First-principles data

When F-43m InAs containing 6.6×10²⁰ cm⁻³ of Si_As defects (3.7% of As sites) (periodic array of neutral dopants, at the undoped r2SCAN+rVV10 lattice, no spin-orbit coupling) is calculated with LAK on r2SCAN geometries (remark: not checked against measurements), the number of free holes contributed by each dopant atom is 1.

When gallium-doped Si₃Ge (P-4m2) containing 2.5×10²⁰ cm⁻³ of substitutional Ga_Ge (2.08% of that sublattice) (ordered alloy, periodic array of neutral dopants, at the undoped r2SCAN lattice, no spin-orbit coupling) is calculated with TASK on r2SCAN geometries (remark: not checked against measurements), the number of free holes contributed by each dopant atom is 1.

We ran HSE06 on r2SCAN geometries on Si3Ge (P-4m2) with Ga on 2.08% of the Si sites (7.5×10²⁰ cm⁻³) (ordered alloy, periodic array of neutral dopants, site beside 2 Si and 2 Ge, at the undoped r2SCAN lattice, site symmetry mm2, no spin-orbit coupling) (remark: not checked against measurements; another form is close in energy, and other methods may prefer it) and found that its number of free holes contributed by each dopant atom is 1.

When indium-doped Si₃Ge (P-4m2) containing 7.5×10²⁰ cm⁻³ of substitutional In_Ge (6.25% of that sublattice) (ordered alloy, periodic array of neutral dopants, at the undoped r2SCAN lattice, no spin-orbit coupling) is calculated with LAK on r2SCAN geometries (remark: not checked against measurements), the number of free holes contributed by each dopant atom is 1.

We ran LAK on r2SCAN+rVV10 geometries on 2H-phase MoS₂ (P63/mmc) with 2.08% P-for-S substitution (dopant concentration 7.7×10²⁰ cm⁻³) (bulk layered crystal, periodic array of neutral dopants, at the undoped r2SCAN+rVV10 lattice, no spin-orbit coupling) (remark: not checked against measurements) and found that its number of free holes contributed by each dopant atom is 1.

When the 4H polytype of SiC (P6₃mc) in which aluminum occupies 1.56% of the silicon sites (7.6×10²⁰ dopants per cm³) (periodic array of neutral dopants, site beside 4 C (hexagonal), at the undoped r2SCAN lattice, site symmetry 3m, no spin-orbit coupling) is calculated with DFT-r2SCAN (remark: not checked against measurements; another form is close in energy, and other methods may prefer it), the number of free holes contributed by each dopant atom is 1.

We ran DFT-r2SCAN on F-43m SiGe containing 2.2×10²⁰ cm⁻³ of Al_Ge defects (0.926% of Ge sites) (ordered alloy, periodic array of neutral dopants, at the undoped r2SCAN lattice, no spin-orbit coupling) (remark: not checked against measurements) and found that its number of free holes contributed by each dopant atom is 1.

When InAs (F-43m) with Zn on 3.7% of the In sites (6.6×10²⁰ cm⁻³) (periodic array of neutral dopants, at the undoped r2SCAN+rVV10 lattice, no spin-orbit coupling) is calculated with LAK on r2SCAN geometries (remark: not checked against measurements), the number of free holes contributed by each dopant atom is 1.